Simulation summary

We ran DFT-r2SCAN on Cu on a Si site at the Σ5 (210)[001] symmetric tilt grain boundary of CaF2-type NiSi2 (preferred segregation site, areal solute density 1/1.30 nm⁻²) and found that its smallest Cu-Si spacing around the Cu solute is 2.40 Å, its smallest Cu-Ni spacing around the Cu solute is 2.46 Å, its Cu solute charge from Bader analysis is 0.02 e and its V_Vor(Cu solute) is 13.9 Å3.
We ran DFT-r2SCAN on Cu substituting for Mo at the coincidence interface of tetragonal MoSi2(110) with Ti(0001) (most stable site, one solute atom per 0.71 nm², matched at 4:9 surface cells, rotated by 0.1°, Ti strained by 2.8% and 2.5%) (remark: an idealized interface, with no sites tried inside the Ti) and found that its smallest Cu-Si spacing around the Cu solute is 2.33 Å, its smallest Cu-Ti spacing around the Cu solute is 2.50 Å, its smallest Cu-Mo spacing around the Cu solute is 2.90 Å, its Cu solute charge from Bader analysis is -0.45 e, its Hirshfeld magnetic moment of the copper solute is 0.00 μ_B and its V_Vor(Cu solute) is 13.8 Å3.